Calculated properties

* α-cristobalite SiO₂(101) slab with 4.9 single Si–OH groups per square nanometer of surface, reaction Zr-O-H* + LaCp3 → Zr-O-La(C5H5)2* + CpH (next cycle's ligand exchange; following O-H* + ZrCl4 → O-ZrCl3* + HCl and then O-ZrCl3* + H2O → O-ZrCl2(OH)* + HCl and then O-ZrCl2(OH)* + H2O → O-ZrCl(OH)2* + HCl and then O-ZrCl(OH)2* + H2O → O-Zr(OH)3* + HCl; the grafted Zr is bonded to one O and one OH of the surface), lateral cell size 1.63 nm²: r2SCAN+rVV10 (remark: this method missed its lab check on barriers) forward barrier from the adsorbed state 0.68 eV, transition state energy ETS referenced to the non-interacting reactants -0.85 eV, ΔE‡_rev (adsorbed products → TS) 0.57 eV, overall energy barrier including desorption (largest rise from any state to a subsequent one) 0.98 eV